Q: What does r2SCAN+rVV10 give for H₂Se on the bare (010) surface of orthorhombic NiSi (Pnma, b the shortest lattice parameter) (coverage 0.89 per nm², intact) (remark: the thin slab distorts; the surface is metastable, as it has a lower form; at best metastable, as a reacted form is lower in r2SCAN+rVV10)?
A: The shortest bond length between an Se atom of the adsorbate and an Ni atom of the surface is 2.42 angstrom and the largest change in Se-H bond length on adsorption is 0.021 angstrom.